Calculated properties

We ran GGA-PBE on YNbSi4 (Amm2) (remark: doubtful) and found that its average DOS within approximately ±0.2 eV of the Fermi level is 0.198 states/eV per atom.

We ran GGA-PBEsol on Ti2RuCu (P4/mmm) and found that its average DOS within approximately ±0.2 eV of the Fermi level is 0.958 states/eV per atom and its mean Fermi velocity ⟨vF⟩ is 2.668 10⁵ m/s.

When the (110) surface of TaNbTc2 (Fm-3m) (9.0 Å film) is calculated with r²SCAN, the average DOS within approximately ±0.2 eV of the Fermi level is 0.716 states/eV per atom.

We ran r²SCAN on BaCaGa4P4(11-20) (P-3m1) (5.9-Å-thick slab) and found that its average DOS within approximately ±0.2 eV of the Fermi level is 0.351 states/eV per atom.

When MnCo2(0001) (P-3m1) (17.8-Å-thick slab) is calculated with GGA-PBE (remark: doubtful), the average DOS within approximately ±0.2 eV of the Fermi level is 1.640 states/eV per atom.

When the (111) surface of Pd (Fm-3m) (4.5 Å film) is calculated with GGA-PBEsol (remark: doubtful), the average DOS within approximately ±0.2 eV of the Fermi level is 2.433 states/eV per atom.

We ran GGA-PBEsol on a (100) surface slab of MnFeB2 (film thickness ~7 Å, plane indexed on the ordered lattice, Os replacing the outermost Fe atoms) and found that its average DOS within approximately ±0.2 eV of the Fermi level is 0.452 states/eV per atom, its electron spin polarization in an energy window around EF is -55.53 % and its maximum spin magnetic moment on a single atom is 2.549 μB.

When WC-type tungsten mononitride(11-20) (9.9-Å-thick slab) is calculated with PBE+rVV10L, the average DOS within approximately ±0.2 eV of the Fermi level is 0.456 states/eV per atom.